Calculated properties

* Sc6Ag5Bi (space group Immm): r²SCAN intraband plasma frequency 3.00 eV, root mean square (RMS) electron velocity on the Fermi surface 3.08 ×10⁵ m/s, ρλ 18.1 ×10⁻¹⁶ Ω m², minimum plasma frequency 2.63 eV, largest intraband plasma frequency 3.28 eV, resistivity scaling figure of merit ρλ for the best axis 15.7 ×10⁻¹⁶ Ω m²
* Sc2RhGe2 (space group P4/mbm): r²SCAN intraband plasma frequency 3.22 eV, root mean square (RMS) electron velocity on the Fermi surface 3.65 ×10⁵ m/s, ρλ 17.8 ×10⁻¹⁶ Ω m², minimum plasma frequency 2.90 eV, largest intraband plasma frequency 3.78 eV, resistivity scaling figure of merit ρλ for the best axis 12.7 ×10⁻¹⁶ Ω m²
* orthorhombic Pd14AuZn (space group Amm2): r²SCAN intraband plasma frequency 4.50 eV, root mean square (RMS) electron velocity on the Fermi surface 3.31 ×10⁵ m/s, ρλ 10.0 ×10⁻¹⁶ Ω m², minimum plasma frequency 3.53 eV, largest intraband plasma frequency 5.05 eV, resistivity scaling figure of merit ρλ for the best axis 8.20 ×10⁻¹⁶ Ω m²
* Zr3MoAl8 (space group R3m): r²SCAN intraband plasma frequency 2.95 eV, root mean square (RMS) electron velocity on the Fermi surface 4.07 ×10⁵ m/s, ρλ 24.9 ×10⁻¹⁶ Ω m², minimum plasma frequency 2.91 eV, largest intraband plasma frequency 2.97 eV, resistivity scaling figure of merit ρλ for the best axis 24.2 ×10⁻¹⁶ Ω m²
* ScHfFeCo (space group P4mm): r²SCAN intraband plasma frequency 3.51 eV, root mean square (RMS) electron velocity on the Fermi surface 5.55 ×10⁵ m/s, ρλ 22.7 ×10⁻¹⁶ Ω m², minimum plasma frequency 3.36 eV, largest intraband plasma frequency 3.58 eV, resistivity scaling figure of merit ρλ for the best axis 21.5 ×10⁻¹⁶ Ω m²
* TiNi12 (space group I4/mmm): r²SCAN intraband plasma frequency 3.73 eV, root mean square (RMS) electron velocity on the Fermi surface 2.19 ×10⁵ m/s, ρλ 9.86 ×10⁻¹⁶ Ω m², minimum plasma frequency 3.56 eV, largest intraband plasma frequency 4.05 eV, resistivity scaling figure of merit ρλ for the best axis 8.19 ×10⁻¹⁶ Ω m²
* hexagonal Sc3ZnAl3Si2 (space group P-62m): r²SCAN intraband plasma frequency 3.38 eV, root mean square (RMS) electron velocity on the Fermi surface 3.74 ×10⁵ m/s, ρλ 17.4 ×10⁻¹⁶ Ω m², minimum plasma frequency 2.80 eV, largest intraband plasma frequency 3.64 eV, resistivity scaling figure of merit ρλ for the best axis 15.4 ×10⁻¹⁶ Ω m²
* tetragonal Ba2Pd3AgSb4 (space group P-4m2): r²SCAN+rVV10 intraband plasma frequency 3.99 eV, root mean square (RMS) electron velocity on the Fermi surface 5.88 ×10⁵ m/s, ρλ 19.3 ×10⁻¹⁶ Ω m², minimum plasma frequency 3.10 eV, largest intraband plasma frequency 4.36 eV, resistivity scaling figure of merit ρλ for the best axis 16.2 ×10⁻¹⁶ Ω m²
* orthorhombic Ca8MgGa2 (space group Immm): r²SCAN intraband plasma frequency 2.12 eV, root mean square (RMS) electron velocity on the Fermi surface 3.53 ×10⁵ m/s, ρλ 42.0 ×10⁻¹⁶ Ω m², minimum plasma frequency 1.64 eV, largest intraband plasma frequency 2.35 eV, resistivity scaling figure of merit ρλ for the best axis 35.3 ×10⁻¹⁶ Ω m²
* tetragonal Y2IrGa8 (space group P4/mmm): r²SCAN intraband plasma frequency 5.18 eV, root mean square (RMS) electron velocity on the Fermi surface 7.69 ×10⁵ m/s, ρλ 14.9 ×10⁻¹⁶ Ω m², minimum plasma frequency 3.59 eV, largest intraband plasma frequency 5.82 eV, resistivity scaling figure of merit ρλ for the best axis 12.1 ×10⁻¹⁶ Ω m²
* Y2Cu3AgGa4 (space group P-4m2): r²SCAN intraband plasma frequency 5.94 eV, root mean square (RMS) electron velocity on the Fermi surface 7.23 ×10⁵ m/s, ρλ 10.6 ×10⁻¹⁶ Ω m², minimum plasma frequency 5.62 eV, largest intraband plasma frequency 6.09 eV, resistivity scaling figure of merit ρλ for the best axis 9.70 ×10⁻¹⁶ Ω m²
* tetragonal BaNiPdSb2 (space group I-4m2): r²SCAN intraband plasma frequency 4.43 eV, root mean square (RMS) electron velocity on the Fermi surface 6.24 ×10⁵ m/s, ρλ 16.1 ×10⁻¹⁶ Ω m², minimum plasma frequency 4.20 eV, largest intraband plasma frequency 4.85 eV, resistivity scaling figure of merit ρλ for the best axis 15.0 ×10⁻¹⁶ Ω m²
* cubic Pd3ScS4 (space group Pm-3n): r²SCAN intraband plasma frequency 2.68 eV, root mean square (RMS) electron velocity on the Fermi surface 2.96 ×10⁵ m/s, ρλ 23.4 ×10⁻¹⁶ Ω m²
* orthorhombic NdPtSn (space group Pnma): r²SCAN intraband plasma frequency 3.35 eV, root mean square (RMS) electron velocity on the Fermi surface 4.37 ×10⁵ m/s, ρλ 20.6 ×10⁻¹⁶ Ω m², minimum plasma frequency 2.65 eV, largest intraband plasma frequency 4.34 eV, resistivity scaling figure of merit ρλ for the best axis 11.9 ×10⁻¹⁶ Ω m²
* monoclinic Mg4Ag5Ga2 (space group P2/m): r²SCAN intraband plasma frequency 5.37 eV, root mean square (RMS) electron velocity on the Fermi surface 8.66 ×10⁵ m/s, ρλ 15.7 ×10⁻¹⁶ Ω m², minimum plasma frequency 4.90 eV, largest intraband plasma frequency 5.84 eV, resistivity scaling figure of merit ρλ for the best axis 13.9 ×10⁻¹⁶ Ω m²
* tetragonal LaPtAuIn2 (space group P4/nmm): r²SCAN intraband plasma frequency 4.51 eV, root mean square (RMS) electron velocity on the Fermi surface 5.80 ×10⁵ m/s, ρλ 14.7 ×10⁻¹⁶ Ω m², minimum plasma frequency 2.82 eV, largest intraband plasma frequency 5.15 eV, resistivity scaling figure of merit ρλ for the best axis 11.3 ×10⁻¹⁶ Ω m²
* C40 TaSi2 (space group P6422): r²SCAN intraband plasma frequency 3.65 eV, root mean square (RMS) electron velocity on the Fermi surface 4.91 ×10⁵ m/s, ρλ 19.7 ×10⁻¹⁶ Ω m², minimum plasma frequency 3.34 eV, largest intraband plasma frequency 4.20 eV, resistivity scaling figure of merit ρλ for the best axis 19.5 ×10⁻¹⁶ Ω m²; vs experiment: plasma energy 2.6 eV (optical)
* rhombohedral La8CSe4S3 (space group R-3m): r²SCAN+rVV10 intraband plasma frequency 2.62 eV, root mean square (RMS) electron velocity on the Fermi surface 3.87 ×10⁵ m/s, ρλ 30.5 ×10⁻¹⁶ Ω m², minimum plasma frequency 2.52 eV, largest intraband plasma frequency 2.68 eV, resistivity scaling figure of merit ρλ for the best axis 29.9 ×10⁻¹⁶ Ω m²
* monoclinic MgSc2NbN4 (space group P2/m): r²SCAN intraband plasma frequency 4.48 eV, root mean square (RMS) electron velocity on the Fermi surface 7.35 ×10⁵ m/s, ρλ 18.3 ×10⁻¹⁶ Ω m², minimum plasma frequency 3.92 eV, largest intraband plasma frequency 5.25 eV, resistivity scaling figure of merit ρλ for the best axis 13.6 ×10⁻¹⁶ Ω m²
* Mg2NiPd (space group P4/mmm): r²SCAN intraband plasma frequency 6.29 eV, root mean square (RMS) electron velocity on the Fermi surface 8.44 ×10⁵ m/s, ρλ 11.3 ×10⁻¹⁶ Ω m², minimum plasma frequency 6.21 eV, largest intraband plasma frequency 6.33 eV, resistivity scaling figure of merit ρλ for the best axis 11.0 ×10⁻¹⁶ Ω m²
* SrNi2IrGa4 (space group R-3m): r²SCAN intraband plasma frequency 4.22 eV, root mean square (RMS) electron velocity on the Fermi surface 5.15 ×10⁵ m/s, ρλ 15.3 ×10⁻¹⁶ Ω m², minimum plasma frequency 1.99 eV, largest intraband plasma frequency 4.97 eV, resistivity scaling figure of merit ρλ for the best axis 11.5 ×10⁻¹⁶ Ω m²
* monoclinic MgZrAu6 (space group C2/m): r²SCAN intraband plasma frequency 4.22 eV, root mean square (RMS) electron velocity on the Fermi surface 6.19 ×10⁵ m/s, ρλ 18.2 ×10⁻¹⁶ Ω m², minimum plasma frequency 3.55 eV, largest intraband plasma frequency 4.87 eV, resistivity scaling figure of merit ρλ for the best axis 14.2 ×10⁻¹⁶ Ω m²
* tetragonal SmAgAs2 (space group P4/nmm): r²SCAN intraband plasma frequency 5.06 eV, root mean square (RMS) electron velocity on the Fermi surface 10.6 ×10⁵ m/s, ρλ 22.8 ×10⁻¹⁶ Ω m², minimum plasma frequency 1.06 eV, largest intraband plasma frequency 6.15 eV, resistivity scaling figure of merit ρλ for the best axis 15.5 ×10⁻¹⁶ Ω m²
* rhombohedral Cu4Ga3 (space group R-3): r²SCAN intraband plasma frequency 6.58 eV, root mean square (RMS) electron velocity on the Fermi surface 9.15 ×10⁵ m/s, ρλ 11.3 ×10⁻¹⁶ Ω m², minimum plasma frequency 6.48 eV, largest intraband plasma frequency 6.77 eV, resistivity scaling figure of merit ρλ for the best axis 10.3 ×10⁻¹⁶ Ω m²